First-principles data

Within PBE0-D3(BJ)//ωB97X-D3(BJ), gaseous AuBr (name: gold monobromide) (remark: not checked against measurements) is found to have a vertical electron affinity of 2.00 eV, an adiabatic electron affinity of 2.11 eV and an anion vertical detachment energy of 2.31 eV.